At the optB88-vdW level, CdCuOS (space group P4/nmm) (-1.5% biaxial strain in the (100) plane) shows a density of states N(E) averaged over approximately EF ± 0.2 eV of 0.366 states/eV per atom and a mean in-plane stress σ∥ (positive = tensile) of -0.833 GPa.
According to WC, PdRuZr4 (space group #123) has a density of states N(E) averaged over approximately EF ± 0.2 eV of 0.843 states/eV per atom.
At the SCAN level, Cu2InMg3 (space group #123) (biaxially strained by +0.75% in the (001) plane) shows a density of states N(E) averaged over approximately EF ± 0.2 eV of 0.288 states/eV per atom.
At the WC level, NiAs-type aluminum arsenide (space group #194) (under uniaxial strain of +1% in the [0001] direction) shows a density of states N(E) averaged over approximately EF ± 0.2 eV of 0.209 states/eV per atom and an average Fermi velocity of 6.597 10⁵ m/s.
According to SCAN, MgPbV (space group #129) (at a pressure of 4 GPa) has a density of states N(E) averaged over approximately EF ± 0.2 eV of 0.565 states/eV per atom.
According to optB88-vdW, hexagonal GePd2 has a density of states N(E) averaged over approximately EF ± 0.2 eV of 0.251 states/eV per atom.
At the r²SCAN level, AuPd3 (space group #139) (biaxially strained by -0.75% in the (100) plane) shows a density of states N(E) averaged over approximately EF ± 0.2 eV of 1.490 states/eV per atom, an average Fermi velocity of 2.453 10⁵ m/s, an E(ε) − E(0) of 0.435 meV atom⁻¹ and a mean in-plane stress σ∥ (positive = tensile) of -0.706 GPa.
At the r2SCAN-L level, Cu5Si (pentacopper silicide) (space group #189) shows a density of states N(E) averaged over approximately EF ± 0.2 eV of 0.322 states/eV per atom.
At the BEEF-vdW level, Nb4AlC2As (space group P-6m2) shows a density of states N(E) averaged over approximately EF ± 0.2 eV of 0.393 states/eV per atom.
According to TM, PdPt3Y2Zn2 (space group #156) has a density of states N(E) averaged over approximately EF ± 0.2 eV of 0.407 states/eV per atom.
According to r²SCAN, AuNbTi (space group #129) (at a pressure of 8 GPa) has a density of states N(E) averaged over approximately EF ± 0.2 eV of 0.842 states/eV per atom.
At the v2-sregTM level, Ta3Ti3N4 (space group P4mm) (on the lattice of Ta3W3N4) shows a density of states N(E) averaged over approximately EF ± 0.2 eV of 0.466 states/eV per atom.
At the OFR2 level, famatinite-type AsCu3Se4 (under uniaxial strain of +1.6% in the [001] direction) shows a density of states N(E) averaged over approximately EF ± 0.2 eV of 0.336 states/eV per atom, an E(ε) − E(0) of 0.482 meV atom⁻¹ and a σ_uniaxial (tensile > 0) of 0.690 GPa.
At the BEEF-vdW level, GeV7 (space group #200) shows a density of states N(E) averaged over approximately EF ± 0.2 eV of 0.998 states/eV per atom.
At the HSE level, RuV2 (space group #123) shows a density of states N(E) averaged over approximately EF ± 0.2 eV of 0.488 states/eV per atom.
According to DFT-LDA, AuIn2 (space group Fm-3m) has a density of states N(E) averaged over approximately EF ± 0.2 eV of 0.334 states/eV per atom and an average Fermi velocity of 12.00 10⁵ m/s.